First-principles data

[GGA-PBEsol] Pt₃MnO₈, neutral O vacancy (next to 1 Mn and 2 Pt) in a sheet, 36-atom supercell (remark: not the ground state): ionization energy = 6.95 eV